hexagonal BaP (P-62m, No. 189) / r²SCAN+rVV10 / electron effective mass in the ab plane: 0.87 m_e / electron effective mass along c: 0.20 m_e
tetragonal AlAgI4 (I-4, No. 82) / r²SCAN+rVV10 / electron effective mass in the ab plane: 0.35 m_e / electron effective mass along c: 0.41 m_e